Formula  Space group  Case  Functional  Remark  net magnetization [μ_B/atom]  measured
Au$_2$NiIn  I-4m2  lattice fixed to that of Au$_2$AgIn  DFT-PBEsol  -  0.00  -
R-phase bismuth ferrite  -  -1% uniaxial deformation along [0001]  DFT-r2SCAN  -  0.00  BiFeO3 (perovskite): saturation moment per atom = 0.01 μB (in a saturating field, 5 K, weak ferromagnetism of canted antiferromagnet, epitaxial film, SQUID magnetometry)
LaCoO$_3$ (lanthanum cobaltite)  Imma  lattice fixed to that of LaAlO$_3$  AM05  -  0.24  LaCoO3 (phase not stated): saturation moment per atom = 0.14 μB (film, 10 K, epitaxially strained on LSAT(111))
ScCo2Ag  P4/mmm  -  DFT-PBEsol  -  0.43  -
SmBi2O4Br  P4/mmm  -  PBEsol+SOC  -  0.62  -
TiRhNi$_2$  I4/mmm  P = 4.5 GPa  DFT-r2SCAN  -  0.27  -
Ni$_5$Li  P4/mmm  -  DFT-HSE06  -  0.62  -
Ta$_2$Mn$_2$Ir$_3$Rh  Fmmm  -  DFT (LDA)  -  0.62  -
VMoSe$_4$  P-6m2  -  HSE12s  -  0.17  -
CoRh$_2$Ir  I-4m2  -  DFT-r2SCAN  -  0.69  -
K$_2$FeGeTe$_4$  I-42m  -0.5% uniaxial deformation along [001]  DFT-PBEsol  -  0.50  -
Rh$_3$NiGa$_2$  P-3m1  +2.25% shear, axes [0001] and [11-20]  rVV10  -  0.23  -
Na2TiCrS4  P2/m  -  DFT-HSE06  -  0.50  -
Sr$_2$CrNbO$_6$  C2/m  P = 4 GPa  DFT-r2SCAN  not the ground state  0.30  -
CrCdInF$_6$  P312  -  DFT-r2SCAN  -  0.33  -
MnNi$_2$Ga  Fm-3m  -  DFT-r2SCAN  -  1.18  saturation moment per atom = 1 μB (bulk samples)
CrNiIrPt  Pmmm  -  PBEsol+SOC  -  0.43  -
FeIr7  Fm-3m  -  HISS  not the ground state  0.66  -
Co2PtNi  I4/mmm  -3% biaxial strain in the (100) plane  DFT-PBEsol  -  1.13  -
Sr$_2$Cr$_3$As$_2$O$_2$  I-4m2  P = 8 GPa  DFT-PBEsol  -  0.34  -
WFe$_4$  I4/mmm  -  DFT-HSE06  -  2.08  -
Ca$_2$Co$_3$Cu  R-3m  lattice fixed to that of Ca$_2$Co$_3$Au  DFT-r2SCAN  -  0.66  -
SmNi2P2  Fmmm  +3% (001) biaxial strain  DFT-PBEsol  -  0.00  -
ZrMoS$_3$Te  P3m1  P = 4 GPa  SCAN+rVV10  doubtful: a missing or small moment may come from starting with too little spin, or none  0.00  -